When PbLu2S4 in Pnma is calculated with DFT (r2SCAN), the electron density of states mass is 1.3 m_e, the effective density of conduction states at 300 K is 3.7e+19 per cm³, the distance to the next conduction band is 0.00 eV, the hole mass is 1.2 m_e, the hole density of states mass is 2.5 m_e and the effective density of valence states at 300 K is 9.8e+19 per cm³. When Zr3Pd4Bi2Sb2 in I-42m is calculated with DFT (r2SCAN), the electron density of states mass is 0.39 m_e, the effective density of conduction states at 300 K is 6.2e+18 per cm³, the distance to the next conduction band is 0.16 eV, the hole mass is 0.56 m_e, the hole density of states mass is 1.7 m_e and the effective density of valence states at 300 K is 5.4e+19 per cm³.